Computed values

Calculations on the (001) ScFe$_{4}$P$_{2}$ surface (P4$_{2}$/mnm, #136) (thickness t = 3.5 Å) with DFT-PBEsol yield a work function Φ of 4.45 eV.

Calculations on the (110) surface of Hf2ZnIn (P4/mmm) (6.4 Å film) with DFT-PBEsol yield an electronic density of states near the Fermi level (within about 0.2 eV) of 1.089 states/eV per atom.

Calculations on nickel substituting for cobalt ($\mathrm{Ni_{Co}}$) in La$_{6}$IrCo (R$\bar{3}$, #148) (on 1 of 4 sublattice sites) with hybrid DFT (HSE06) yield a substitution energy of -0.70 eV.

With SG4, we obtain for iodine substituting for tellurium ($\mathrm{I_{Te}}$) (6-fold site) in Bi2Te3-type indium(III) telluride (on 1 of 21 sublattice sites) (remark: doubtful: it includes the strain energy of another functional's geometry) a substitution energy of -0.09 eV.

With GAM, we obtain for monoclinic InAlGa₂P₃Sb (Pm) an empirically estimated Vickers hardness of 6.104 GPa, a v$_{L}$ (polycrystal) of 5.233 km/s, a polycrystalline transverse sound velocity of 3.101 km/s and a Debye temperature (elastic) of 352.1 K.

Calculations on Rh$_{2}$AuIn (P4/mmm, #123) with TASK yield an electronic density of states near the Fermi level (within about 0.4 eV) of 0.800 states/eV per atom.

With TM, we obtain for the (100) surface of BeHgS2 (Pna21) (16.0 Å film) (remark: doubtful: it includes the strain energy of another functional's geometry) a surface energy σ of 0.40 J/m2.

With hybrid DFT (HSE06), we obtain for a neutral vacancy on the aluminum sublattice ($\mathrm{V_{Al}}$) in AlB$_{3}$N$_{4}$ (P$\bar{4}$3m, #215) (64-atom simulation cell, with respect to the elemental phases) (remark: doubtful: it includes the strain energy of another functional's geometry) an E$_{f}$ of 6.99 eV.